DFT results

At the r2SCAN+rVV10 level, Sn(NMe2)4 adsorbed on a free monolayer of WS2 (coverage 0.72 per nm², intact) shows a d_min(H_ads···S_surf), nonbonded of 2.80 Å and a largest Sn-N bond length change, adsorbed minus free molecule of 0.010 Å.